First-principles data

At the r²SCAN level, Na2NiVF7 (Imma, no. 74) shows a theoretical gravimetric energy density (Na-ion cathode) of 755 Wh/kg.